We ran r2SCAN+rVV10 on MgSrBaSe3 in Pnma, orthorhombic and found that its mean force-constant self-term for Ba is 71 N/m, its mean force-constant self-term for Sr is 58 N/m, its mean force-constant self-term for Mg is 108 N/m and its mean force-constant self-term for Se is 83 N/m.
When electrons in Pb2BO3Br in P321, trigonal is calculated with r2SCAN+SOC, the Seebeck coefficient α for a doping density of 1e+18/cm³ at 300 K is -600 μV/K, the Seebeck coefficient α for a doping density of 1e+19/cm³ at 300 K is -402 μV/K, the Seebeck coefficient α for a doping density of 1e+20/cm³ at 300 K is -214 μV/K and the Seebeck coefficient α for a doping density of 1e+21/cm³ at 300 K is -73 μV/K.
When LaBa2SbO6 in R-3, rhombohedral is calculated with r2SCAN, the phonon cutoff frequency is 721 1/cm, the mean phonon frequency is 276 1/cm, the Debye temperature from the mean phonon frequency is 530 K, the widest gap in the phonon density of states is 80 1/cm, the ZPE is 51.4 meV per atom and the specific heat at constant volume at 298 K is 0.329 J/(g K).
We ran HSE06+SOC on holes in Cs(NH3)NH2 in Pnma (remark: The holes are so heavy that they may hop rather than move in bands, which the calculation assumes) and found that its Seebeck coefficient α for a doping density of 1e+18/cm³ at 600 K is 805 μV/K, its Seebeck coefficient α for a doping density of 1e+19/cm³ at 600 K is 607 μV/K, its Seebeck coefficient α for a doping density of 1e+20/cm³ at 600 K is 408 μV/K and its Seebeck coefficient α for a doping density of 1e+21/cm³ at 600 K is 203 μV/K.
When MnLi2F5 in C2/c, monoclinic is calculated with r2SCAN+U, the Li phonon band center is 341 1/cm, the Mn phonon band center is 304 1/cm and the F phonon band center is 292 1/cm.
We ran r2SCAN on Ti2Tb2O5S2 in I4/mmm, tetragonal and found that its strongest IR peak position is 224 1/cm, its highest infrared intensity among the vibrational modes is 5212 km/mol, its total infrared absorption intensity is 20024 km/mol and its frequency of the highest polar LO mode is 1027 1/cm.
We ran r2SCAN on Al2InP3 in Cc, monoclinic (remark: signs depend on the cell's orientation) and found that its d11 is -0.2 pC/N, its d12 is 0.2 pC/N, its d13 is 0.1 pC/N, its d15 is -0.2 pC/N, its d24 is -0.4 pC/N and its d26 is 0.4 pC/N.
We ran r2SCAN on TaLi3O4 in P2/c, monoclinic and found that its F_vib including zero-point energy at 50 K is 70 meV per atom, its F_vib including zero-point energy at 100 K is 69 meV per atom, its F_vib including zero-point energy at 200 K is 62 meV per atom, its F_vib including zero-point energy at 298 K is 48 meV per atom, its F_vib including zero-point energy at 600 K is -30 meV per atom and its F_vib including zero-point energy at 1000 K is -189 meV per atom.
We ran HSE06+SOC on electrons in Pb2Se5 in P1, triclinic and found that its Seebeck coefficient α for a doping density of 1e+18/cm³ at 900 K is -264 μV/K, its Seebeck coefficient α for a doping density of 1e+19/cm³ at 900 K is -415 μV/K, its Seebeck coefficient α for a doping density of 1e+20/cm³ at 900 K is -262 μV/K and its Seebeck coefficient α for a doping density of 1e+21/cm³ at 900 K is -81 μV/K.
When holes in hexagonal GaInO3 in P63/mmc, hexagonal is calculated with r2SCAN+SOC, the Seebeck coefficient α for a doping density of 1e+18/cm³ at 900 K is 892 μV/K, the Seebeck coefficient α for a doping density of 1e+19/cm³ at 900 K is 694 μV/K, the Seebeck coefficient α for a doping density of 1e+20/cm³ at 900 K is 496 μV/K and the Seebeck coefficient α for a doping density of 1e+21/cm³ at 900 K is 299 μV/K.
When Sb2Te3 in P-3m1 is calculated with r2SCAN+SOC (remark: The undoped crystal's own electrons and holes change the coefficient by 10 μV/K or more up to 10¹⁸ per cm³ at 300 K, up to 10¹⁹ at 600 K and up to 10²⁰ at 900 K, and the second set's often at heavier doping and lower temperature too. Those values hang on the gap, and on giving electrons and holes the same relaxation time. r2SCAN usually makes a gap too narrow. HSE06 gives these bands a gap of 0.16 eV), the σa/τ (undoped, 300 K) is 0.28 ×10¹⁸ per Ω m s, the σa/τ (undoped, 600 K) is 1.4 ×10¹⁸ per Ω m s, the σa/τ (undoped, 900 K) is 4.0 ×10¹⁸ per Ω m s, the undoped electrical conductivity over relaxation time along the c axis at 300 K is 0.044 ×10¹⁸ per Ω m s, the undoped electrical conductivity over relaxation time along the c axis at 600 K is 0.34 ×10¹⁸ per Ω m s and the undoped electrical conductivity over relaxation time along the c axis at 900 K is 1.3 ×10¹⁸ per Ω m s.
We ran r2SCAN+rVV10 on SnMg3Te4 in P2/c, monoclinic (at 300 K) and found that its wavenumber below which modes carry 50% of the heat in a polycrystal with 100 nm grains is 43 1/cm and its wavenumber below which modes carry 90% of the heat in a polycrystal with 100 nm grains is 93 1/cm.